oxygen-doped SiGe (F-43m) with a dopant concentration of 7.3×10²⁰ atoms/cm³ (3.12% of the germanium replaced), ordered alloy, periodic array of neutral dopants, at the undoped r2SCAN lattice, lowest competing form, site symmetry 3m by r2SCAN (remark: not checked against measurements) -> ΔE with respect to the energetically preferred structure of site symmetry mm2 0.63 eV, avg. NN bond length at the O atom 2.217 Å, distance from O to its closest neighboring atom 1.920 Å, longest O nearest-neighbor bond length 3.109 Å, deviation of the oxygen position from the ideal site 0.81 Å